First-principles data

compound & space group & theory & average Bader volume of Ta [Å^3] & average Bader volume of Fe [Å^3] & average Bader volume of Ir [Å^3] \\
\hline
Ta2Fe3Ir & P63/mmc & r²SCAN & 14.7 & 11.8 & 19.6 \\